We ran PET-OMat-S (machine-learned potential) on In2S (space group Cmcm) (remark: without LO-TO splitting) and found that its top optical phonon is 137 cm⁻¹.
We ran DFT (r2SCAN) on B1 rubidium chloride and found that its bulk modulus is 17 GPa. When it is measured, the bulk modulus is 15.6 GPa (ultrasonic).
We ran vdW-DF on LiTi₂Ir₃ (space group No. 123) and found that its theoretical band gap is 0.00 eV.
We ran TM on BaSrNb₂O₆ (space group No. 225) (external pressure of 7.5 GPa) and found that its density of states within about 0.2 eV of the Fermi level is 0.236 states/eV per atom.
We ran evGW0@PBEsol on Ga6NP5 (space group Pmm2) and found that its theoretical smallest direct gap is 0.963 eV.
When SrPtMg₂Si (space group No. 107) is calculated with r2SCAN+rVV10 (remark: doubtful: it includes the strain energy of another functional's geometry), the energy of formation is -0.65 eV per atom.
We ran DFT (r2SCAN) on Sr₂STe (space group No. 166) and found that its bulk modulus is 42 GPa.
When BaNiGa₂ (space group No. 166) is calculated with rev-vdW-DF2, the density of states within about 0.2 eV of the Fermi level is 0.763 states/eV per atom and the mean Fermi velocity is 4.306 10⁵ m/s.